Calculated properties

Formula & Space group & System & Method & Remark & Ionization energy [eV] \\
\hline
Cd$_2$Zn$_3$S$_4$Se & I-4m2 & (100) surface plane, 5.9 Å film & AM05 & - & 5.46 \\
SnZnSSe & R3m & two-dimensional crystal, 1 layer & LDA & doubtful & 5.88 \\